First-principles data

reaction Ir(hfac)(CO)2* → Ir(CO)2* + hfac* on Ir(211) precovered with 7.7 NH per nm², 1.82 nm² cell, hfac: hexafluoroacetylacetonate by harmonic transition-state theory on optB88-vdW//rev-vdW-DF2 (remark: the same calculation in rev-vdW-DF2 missed its lab check on clean surfaces' barriers; the barrier may be far too high, as the path may not begin at the reactant's lowest pose; DFT didn't follow the whole path; may be too fast, as any rise to the separated fragments isn't counted) -> log10 of the reactive sticking probability at 300 °C, assuming no blocking by the layer 0.0
the reaction Ru(acac)2(CO)2* → Ru(acac)(CO)2* + acac* on Ru(10-15) precovered with 8.9 H per nm², 1.69 nm² cell, acac: acetylacetonate by harmonic transition-state theory on RPBE//rev-vdW-DF2 (remark: the barrier may be too high, as the path starts above the reactants' lowest state; any barrier to entering the layer is left out; DFT didn't follow the whole path; may be too fast, as any rise to the separated fragments isn't counted) -> log10 of the reactive sticking probability at 300 °C, assuming no blocking by the layer -27.0
the reaction (CH3)2NNH2* → N(CH3)2* + NH2* on Rh(111) precovered with 2.5 Me-amd per nm², 1.57 nm² cell, Me-amd: N,N'-dimethylacetamidinate by harmonic transition-state theory on rev-vdW-DF2 (remark: this method missed its lab check on clean surfaces' barriers; any barrier to entering the layer is left out; may be too fast, as any rise to the separated fragments isn't counted) -> log10 of the reactive sticking probability at 300 °C, assuming no blocking by the layer -0.1
H loss from adsorbed BH3 to give BH2* and H* on Mo(110) after preadsorption of 2.3 C5H5 per nm², surface cell area 1.75 nm² by harmonic transition-state theory on RPBE//rev-vdW-DF2 (remark: the barrier may be too high, as the path starts above the reactants' lowest state; any barrier to entering the layer is left out) -> log10 of the reactive sticking probability at 300 °C, assuming no blocking by the layer 0.0